Mg3MnCo2 in Fd-3m, #227; r2SCAN meta-GGA; states at the Fermi level 0.64 per eV per atom
Au9ZnIn2 in P-1, #2; r2SCAN meta-GGA; states at the Fermi level 0.26 per eV per atom
V4WMo5 in P4/mmm, #123; r2SCAN meta-GGA; states at the Fermi level 0.55 per eV per atom
Y2Pd2Pb in P4/mbm, #127; r2SCAN meta-GGA; states at the Fermi level 0.51 per eV per atom
UHfN2 in R-3m, #166; r2SCAN meta-GGA; states at the Fermi level 0.33 per eV per atom
La2Au9Zn3 in C222; r2SCAN meta-GGA; states at the Fermi level 0.35 per eV per atom
LaMgSi3 in Cmcm, #63; r2SCAN meta-GGA; states at the Fermi level 0.45 per eV per atom
Pr3Ni6Ga2 in Im-3m, #229; r2SCAN meta-GGA; states at the Fermi level 0.65 per eV per atom